Simulation summary

## Fe2NP2Sr2 (C2/m)
r2SCAN results
zz component of the P electric-field-gradient tensor in its principal axis system: -0.66 ×10²¹ V/m²
P quadrupolar asymmetry parameter η_Q: 0.93
zz component of the N electric-field-gradient tensor in its principal axis system: -1.10 ×10²¹ V/m²
N quadrupolar asymmetry parameter η_Q: 0.32
magnitude of C_Q(N): 0.543 MHz
highest-frequency N NQR line: 0.451 MHz

## Pd-Cu-Zn compound Pd3CuZn2 (Cmmm)
r2SCAN results
CIE 1976 lightness: 80
CIELAB a*: 2
color parameter b*: 4
CIELAB chroma C*: 5

## LaPtGaAl2 (I4mm)
r2SCAN results
calculated band gap including spin-orbit coupling: 0.00 eV

## Rb2KCaCl5 (rubidium potassium calcium chloride) (Immm)
HSE06 results
calculated bandgap: 5.7 eV

## Ca3Y3N5 (P-1)
r2SCAN results
mean Ca Bader volume: 13.7 Å³
mean Y Bader volume: 15.6 Å³
mean N Bader volume: 19.6 Å³

## RuZn4 (I4/m)
r2SCAN results
magnetization: 0.025 T
spin polarization P at the Fermi energy: 44 %

## GdTa3O9 (gadolinium tantalum oxide) (C2/m)
r2SCAN results
single-crystal elastic constant C46: -12.1 GPa

## Y-Sc-Zr compound YSc6Zr (P-6m2)
r2SCAN results
interband ε_2 at 0.5 eV: 48
interband ε_2 at 0.75 eV: 27
interband ε_2 at 1 eV: 25
interband ε_2 at 1.25 eV: 24
interband ε_2 at 1.5 eV: 23
interband ε_2 at 2 eV: 21